Q: What does PBE0 give for VInF3 in Pm-3m (-1% (111) biaxial strain)?
A: The highest Γ-point phonon frequency of the simulation cell is 495.5 cm-1, the largest on-site spin moment is 2.445 μB, the strain energy is 0.821 meV/atom and the mean biaxial stress (tension positive) is -0.888 GPa.

Task: estimate the PET-OMAD-S (machine-learned potential) result for C2Si3 in Cm.
Answer: highest Γ-point phonon frequency of the simulation cell 1025 cm-1

Task: estimate the GGA-PBEsol result for calcium hafnate in Cmcm.
Answer: highest Γ-point phonon frequency of the simulation cell 729.9 cm-1

Q: What does HSE06 give for Cd4Hg2Se2Te3S in C2?
A: The highest Γ-point phonon frequency of the simulation cell is 249.9 cm-1 and the mixing energy relative to Cd2HgSeTe2 and Cd2HgSeS2 in the Imm2 structure is 17.04 meV/atom.